DFT-r2SCAN run on Sn₆Pb₅Si₅ in P3m1 finished: volume = 32 Å³ per atom
MACE-MPA-0 (machine-learned potential) run on BeZn₂Se₂Te in P3m1 finished: volume = 23 Å³ per atom
MACE-MPA-0+D3(BJ) (machine-learned potential) run on C₇H₆P₂ in P2₁ finished: volume = 11 Å³ per atom
SevenNet-l3i5 (machine-learned potential) run on Rh₆IrPt in P4/mmm finished: volume = 15 Å³ per atom
DFT-r2SCAN run on LiS in Fm-3m finished: volume = 16 Å³ per atom
SevenNet-l3i5 (machine-learned potential) run on Pb₄SbBr₅ in C2/m finished: volume = 41 Å³ per atom
DFT-HSE06 run on TaHf₇N₄ in P3m1 finished: volume = 15 Å³ per atom
DFT-PBEsol run on Ta₄MoSi₃ in Cmmm, at 2 GPa finished: volume = 15 Å³ per atom